Simulation summary

With PBEsol+D3(BJ), we obtain for Cd1 Mg1 Se1 Te2 Zn1 (space group #5) a heat of formation of -0.45 eV/atom. Calculations on yttrium(III) selenide (space group #12) with PBEsol yield a calculated VBM–CBM gap of 1.04 eV.